{"compound": "α-cristobalite SiO2(101) slab bearing 4.9 single silanols (≡Si-OH) per square nanometer of surface", "system": "band of the antisymmetric N-C stretch of CH2 bonded to C and N (mixed with the rock of CH3 bonded to C; one mode per cell) at the reacting site after the step O-H* + SiMe3(NEt2) → O-SiMe2(NEt2)* + CH4, 1.6 nm² cell", "method": "DFT-PBEsol", "remark": "not checked against measurements; the product may have lower forms; rough, from few k-points", "in-plane IR intensity per cell (x + y) [km/mol]": 46}
{"compound": "OH-terminated amorphous Al2O3 (7.2 OH nm⁻²)", "system": "band of the Hf-Cl stretch of Cl bonded to Hf (one mode per cell) at the reacting site after the step O-H* + HfCl4 → O-HfCl3* + HCl, 1.1 nm² cell", "method": "DFT-PBEsol", "remark": "not checked against measurements; one small patch, and a learned potential made the glass; other bonds also changed, which the equation doesn't show; the product may have lower forms; less sure, as it couples to atoms that were held; rough, from few k-points", "in-plane IR intensity per cell (x + y) [km/mol]": 23}
{"compound": "clean Ir(111)", "system": "band of the bend of CH bonded to two C and Ir (mixed with the C-C stretch of CH bonded to two C and Ir; the 3rd highest in wavenumber of 5 such; 2 modes per cell) at the reacting site before the step C5H5* + H* → CpH (earlier: CpH dissociates at a bond to H), 1.0 nm² cell", "method": "r²SCAN+rVV10", "remark": "not checked against measurements", "infrared intensity per cell for polarization perpendicular to the surface [km/mol]": 0.3}
{"compound": "clean Mo(110)", "system": "band of the antisymmetric deformation of CH3 bonded to Mo and Si (the higher in wavenumber of 2 such; 2 modes per cell) at the reacting site before the step F* + SiMe3* → SiMe3F (earlier: SiMe3F dissociates at its bond to F), 1.1 nm² cell", "method": "DFT-PBEsol", "remark": "not checked against measurements", "infrared intensity per cell for polarization perpendicular to the surface [km/mol]": 0.1}
{"compound": "amorphous Si2N2O with 1.7 NH2, 3.4 OH and 3.4 NH per nm²", "system": "band of the bend of OH bonded to Si (mixed with the rock of NH2 bonded to Si; antisymmetric Si-N stretch of NH bonded to two Si; the 3rd highest in wavenumber of 3 such; one mode per cell), 1.2 nm² cell", "method": "DFT-PBEsol", "remark": "not checked against measurements; one small patch, and a learned potential made the glass", "infrared intensity per cell for polarization perpendicular to the surface [km/mol]": 23}
{"compound": "β-Si3N4(10-10) functionalized with NH2 at 4.5/nm² and NH at 4.5/nm²", "system": "band of the wag of NH2 bonded to Si (mixed with the motion of the slab's own bonds; 6 modes per cell), 1.3 nm² cell", "method": "DFT-PBEsol", "remark": "not checked against measurements; less sure, as it couples to atoms that were held", "infrared intensity per cell for polarization perpendicular to the surface [km/mol]": 190}
{"compound": "Si(111) with each topmost Si atom capped by a single OH group", "system": "band of the Hf-Cl stretch of Cl bonded to Hf (mixed with the motion of the slab's own bonds; 2 modes per cell) at the reacting site after the step O-H* + HfCl4 → O-HfCl3* + HCl, 1.2 nm² cell", "method": "rev-vdW-DF2", "remark": "not checked against measurements; an idealized termination; the product may have lower forms; less sure, as it couples to atoms that were held", "infrared intensity per cell for polarization perpendicular to the surface [km/mol]": 9.7}
{"compound": "hydroxylated hexagonal La2O3(0001), with 10.0 OH per nm²", "system": "band of the O-H stretch of hydrogen-bonded OH bonded to three La (one mode per cell) at the reacting site after the step O-H* + O-HfCl3* → (O)2HfCl2* + HCl (earlier: HfCl4 binds at O-H and loses Cl as HCl), 1.2 nm² cell", "method": "r²SCAN+rVV10", "remark": "not checked against measurements; one of several forms of this termination; the product may have lower forms", "infrared intensity per cell for polarization perpendicular to the surface [km/mol]": 52}
{"compound": "OH-terminated amorphous InGaZnO4 (6.9 OH nm⁻²)", "system": "band of the Al-O stretch of OH bonded to Al (mixed with the skeletal bend at Ga bonded to five O; the lower in wavenumber of 2 such; one mode per cell) at the reacting site after the step O-AlMe(OiPr)* + H2O → O-Al(OH)(OiPr)* + CH4 (earlier: AlMe2(OiPr) monomer binds at O-H and loses Me as CH4), 1.2 nm² cell", "method": "r²SCAN+rVV10", "remark": "not checked against measurements; one small patch, and a learned potential made the glass; the product may have lower forms", "infrared intensity per cell for polarization perpendicular to the surface [km/mol]": 3.0}
{"compound": "HfO2(-111) (monoclinic, hydroxylated, terminal OH 2.3/nm², bridging OH 2.3/nm²)", "system": "band of the skeletal bend at C bonded to two C and N (mixed with the skeletal bend at CH bonded to two C; skeletal bend at Hf bonded to N and six O; the 3rd highest in wavenumber of 3 such; one mode per cell) at the reacting site after the step OH* + aniline → NHPh* + H2O, 1.3 nm² cell", "method": "r²SCAN+rVV10", "remark": "not checked against measurements; the product may have lower forms", "infrared intensity per cell for polarization perpendicular to the surface [km/mol]": 0.4}
{"compound": "bare Ru(0001)", "system": "band of the C-H stretch of CH bonded to two C and two Ru (one mode per cell) at the reacting site before the step C5H5* → C5H4* + H* (earlier: Cp is adsorbed alone), 1.0 nm² cell", "method": "r²SCAN+rVV10", "remark": "not checked against measurements", "infrared intensity per cell for polarization perpendicular to the surface [km/mol]": 0.2}
{"compound": "(2×1) reconstruction of clean Ge(001)", "system": "band of the scissor of AsH2 bonded to Ge (one mode per cell) at the reacting site after the step AsH3(g) → AsH2* + H* (at the two atoms of one dimer (bare Ge and bare Ge)), 2.6 nm² cell", "method": "r²SCAN+rVV10", "remark": "not checked against measurements; the product may have lower forms", "infrared intensity per cell for polarization perpendicular to the surface [km/mol]": 0.4}